First-principles data

formula & symmetry & system & method & remark & binding energy of interstitial Br to the vacancy (positive if they attract, without zero-point energy) [eV] & binding energy of interstitial Br to the vacancy (positive if they attract, with zero-point energy from r2SCAN) [eV] \\
\hline
rhodium aluminide (RhAl) & No. 221 & Br bound to the Rh vacancy, Br next to 8 Al and 6 Rh & PBEsol on rescaled r²SCAN geometries & not checked against measurements; the small cell strains the interstitial, raising its energy & 5.32 & 5.35 \\
tungsten carbide (WC) & No. 187 & Br bound to the C vacancy, Br next to 6 W and 8 C & RPBE on rescaled r²SCAN geometries & not checked against measurements; the small cell strains the interstitial, raising its energy & 7.06 & 7.05 \\